According to PET-OMat-S (machine-learned potential), tetragonal Ta$_2$RhCo in P4/mmm has a heat of formation of -0.3 eV atom⁻¹.

At the LDA level, trigonal HfSnS$_2$Te$_2$ in P3m1 shows a heat of formation of -0.6 eV atom⁻¹.

According to r2SCAN-L, TaAlSn in Imma has a heat of formation of 0.1 eV atom⁻¹.

According to MACE-MPA-0 (machine-learned potential), Sn4GeSe5 in R-3m has a heat of formation of -0.4 eV atom⁻¹.

According to SCAN, orthorhombic GaAlBAs$_3$ in C222$_1$ has a heat of formation of -0.3 eV atom⁻¹.

At the GGA-PBEsol level, monoclinic Ag$_4$TeSe in P2$_1$ shows a heat of formation of 0.0 eV atom⁻¹.

At the HSE06 level, orthorhombic Zr$_2$Ti$_2$SiGe in Imma shows a heat of formation of -0.8 eV atom⁻¹.

At the GGA-PBEsol level, CsAlSe2 in C2/c shows a heat of formation of -1.2 eV atom⁻¹.

According to r2SCAN+SOC, tetragonal Hf$_3$ZrC$_2$N$_2$ in P4/mmm has a heat of formation of -1.6 eV atom⁻¹.

At the vdW-DF-cx level, orthorhombic PbGeSiN$_4$ in Imma (remark: doubtful: it includes the strain energy of another functional's geometry) shows a heat of formation of 0.2 eV atom⁻¹.

At the PET-OMAD-S (machine-learned potential) level, Al₃GaInAs₅ in Imm2, no. 44 shows a heat of formation of -0.4 eV atom⁻¹.

At the RPA@r2SCAN level, rhombohedral Hf$_2$GaC in R3m shows a heat of formation of -0.8 eV atom⁻¹.

At the r²SCAN level, orthorhombic Sr$_3$Ga$_4$ in Immm shows a heat of formation of -0.5 eV atom⁻¹.

According to vdW-DF2, hexagonal Ta$_3$C$_2$Si in P6$_3$/mmc has a heat of formation of -0.4 eV atom⁻¹.

At the AM05 level, tetragonal Cd$_2$Zn$_3$S$_4$Se in I$\bar{4}$m2 shows a heat of formation of -0.7 eV atom⁻¹.

According to RPA@r2SCAN, tetragonal Hf$_2$V$_2$C$_3$ in I4/mmm has a heat of formation of -0.6 eV atom⁻¹.

According to LDA, tetragonal SbSeO in I4/mmm has a heat of formation of -0.9 eV atom⁻¹.

At the GGA-PBEsol level, monoclinic Ag$_2$HgGeSe$_3$Te in Cm shows a heat of formation of -0.1 eV atom⁻¹.

At the GGA-PBEsol level, WRu2Zn in P4/mmm shows a heat of formation of -0.1 eV atom⁻¹.

At the PET-OMat-S (machine-learned potential) level, trigonal NaKZnS$_2$ in P3m1 shows a heat of formation of -0.7 eV atom⁻¹.

According to GGA-PBEsol, triclinic In$_2$SnTe$_3$S$_2$ in P1 has a heat of formation of -0.2 eV atom⁻¹.

At the r²SCAN level, monoclinic KLi$_2$SbSeS$_3$ in Cm shows a heat of formation of -1.0 eV atom⁻¹.

At the SCAN+rVV10 level, hexagonal AlTiSiN in P6$_3$mc shows a heat of formation of -0.5 eV atom⁻¹.

At the HSE06 level, cubic ZrRuNiZn in F$\bar{4}$3m shows a heat of formation of -0.5 eV atom⁻¹.

At the r²SCAN level, CuAuSn in F-43m shows a heat of formation of 0.0 eV atom⁻¹.

According to r²SCAN, monoclinic ZrTeS$_4$ in P2/m (remark: doubtful: it includes the strain energy of another functional's geometry) has a heat of formation of -0.9 eV atom⁻¹.

At the GGA-PBEsol level, tetragonal Sr$_3$Ga$_2$S$_6$ in I4/mmm shows a heat of formation of -1.4 eV atom⁻¹.

According to r²SCAN, tetragonal MgBePb$_2$As$_4$ in I$\bar{4}$ has a heat of formation of -0.2 eV atom⁻¹.

According to SevenNet-l3i5 (machine-learned potential), tetragonal Rb$_2$AgF$_5$ in P4/mmm has a heat of formation of -2.0 eV atom⁻¹.

According to r2SCAN+D3(BJ), monoclinic SiGeS$_4$ in P2$_1$ has a heat of formation of -0.7 eV atom⁻¹.

According to GGA-PBEsol, hexagonal Sr$_2$Ag$_6$AlGa$_3$ in P$\bar{6}$m2 has a heat of formation of -0.3 eV atom⁻¹.

At the GGA-PBEsol level, tetragonal TiNbWAl in P4mm shows a heat of formation of -0.2 eV atom⁻¹.